DFT results

Q: What does GGA-PBEsol give for WTaGe2Si2 (C2/m, #12)?
A: The minimum optical phonon frequency ω_min at the Γ point (imaginary modes negative) is 134.7 cm-1, the EPC constant λ is 0.229 and the conduction-electron mean free path at 300 K is 12.46 nm.

Q: What does SevenNet-l3i5 (machine-learned potential) give for Zn3BeSe2Te2 (Pmm2, #25)?
A: The volume per atom is 24.9 Å³ per atom.